Simulation summary

r2SCAN+rVV10 gives the band of the Si-O stretch of OH bonded to Si (mixed with the bend of OH bonded to Si; motion of the slab's own bonds; 6 modes per cell) at the reacting site before the step O-H* + HfCp(NMe2)3 → O-Hf(C5H5)(NMe2)2* + HNMe2 on α-cristobalite SiO$_{2}$(101) surface with 4.9 single silanol groups per nm² (1.6 nm² supercell) (remark: such values missed their lab check in r2SCAN+rVV10) a ν̃_harm of the band's lowest-wavenumber component of 890 1/cm, an upper end of the band's harmonic frequency range of 956 1/cm, a harmonic infrared absorption frequency for surface-normal polarisation of 921 1/cm and an infrared absorption wavenumber (harmonic approx., in-plane field) of 913 1/cm.